| formula | space group | functional | result | observed |
|---|---|---|---|---|
| CdTlSbTe3 | R3m, no. 160 | r2SCAN+rVV10 | density 6.65 g/cm^3; cohesive energy of the solid 2.63 eV/atom | - |
| SnTlCsTe3 | Cmcm, no. 63 | r2SCAN+rVV10 | density 5.72 g/cm^3; energy relative to competing phases 56 meV atom⁻¹; cohesive energy of the solid 2.90 eV/atom; total DOS at the Fermi energy 0.26 per eV per atom | - |
| TlLiS2 | I-42d, no. 122 | r2SCAN+rVV10 | density 4.91 g/cm^3; energy relative to competing phases -18 meV atom⁻¹; cohesive energy of the solid 3.28 eV/atom | - |
| Ba2AsI | R-3m, no. 166 | r2SCAN+rVV10 | density 4.80 g/cm^3; energy relative to competing phases -80 meV atom⁻¹; cohesive energy of the solid 4.00 eV/atom | - |
| claudetite II (arsenic trioxide) | - | r2SCAN+D4 | density 3.92 g/cm^3; energy relative to competing phases 18 meV atom⁻¹ | density 4020 kg/m³ (monoclinic (claudetite II)) |
| iron chromium sulfide (FeCr2S4) | P-3m1, no. 164 | r²SCAN | density 3.92 g/cm^3; cohesive energy of the solid 4.24 eV/atom; total DOS at the Fermi energy 0.433 per eV per atom | FeCr2S4 (daubreelite, spinel, Fd-3m): density 3.81 g/cm³ |
| BaAg2(CN)4 | I4/mmm | r²SCAN | density 3.42 g/cm^3; energy relative to competing phases 313 meV atom⁻¹; cohesive energy of the solid 5.25 eV/atom | - |
| ReTiBa2O6 | P63/mmc, no. 194 | r²SCAN | density 7.58 g/cm^3; energy relative to competing phases 14 meV atom⁻¹; cohesive energy of the solid 6.20 eV/atom | - |